## CaSO4·2H2O (space group C2/c)
r2SCAN+rVV10 results
phonon free energy F$_{ph}$(50 K): 160 meV per atom
phonon free energy F$_{ph}$(100 K): 159 meV per atom
phonon free energy F$_{ph}$(200 K): 152 meV per atom
phonon free energy F$_{ph}$(298 K): 139 meV per atom
phonon free energy F$_{ph}$(600 K): 72 meV per atom
phonon free energy F$_{ph}$(1000 K): -61 meV per atom

## hcp Re (space group P63/mmc)
r2SCAN results
phonon free energy F$_{ph}$(50 K): 25 meV per atom
phonon free energy F$_{ph}$(100 K): 21 meV per atom
phonon free energy F$_{ph}$(200 K): -1 meV per atom
phonon free energy F$_{ph}$(298 K): -34 meV per atom
phonon free energy F$_{ph}$(600 K): -179 meV per atom
phonon free energy F$_{ph}$(1000 K): -431 meV per atom